rutile TiO2 (P42/mnm), temperature: 300 | Boltzmann equation in r2SCAN | mean width of the phonons, as a share of their frequency, at 300 K by the Boltzmann equation in r2SCAN: 19.61 %
tetragonal WSi2 (I4/mmm) | DFT-r2SCAN | root-mean-square Fermi velocity: 7.77 10⁵ m/s | plasma frequency along a: 2.62 eV | plasma frequency along b: 2.62 eV | plasma frequency along c: 2.95 eV
RuBO3 (R-3c), temperature: 300, mass of: Ru, mass: 69.7 | Boltzmann equation in the hybrid HSE06, with Ru's mass set to 69.7 (remark: without scattering by spins) | lattice thermal conductivity along b at 300 K by the Boltzmann equation in HSE06, with one element's mass changed: 57.53 W/(m K) | lattice thermal conductivity along c at 300 K by the Boltzmann equation in HSE06, with one element's mass changed: 52.50 W/(m K)
Sr2AgSc2Ge2VO12 (I41/acd) | DFT-PBEsol | volume: 12.9 Å³ per atom
YBiMgGeO6 (P21) | DFT-HSE06 | magnetic moment: 0.00 μB per atom
Ca3As2F4 (Pmm2) | DFT-r2SCAN | magnetic moment: 0.00 μB per atom
Ga4ZnHg3Cs4Te12 (C2/c) | DFT-HSE06 | computed least direct gap: 1.74 eV
rooseveltite (BiAsO4) | DFT-r2SCAN | electronic permittivity by r2SCAN: 4.59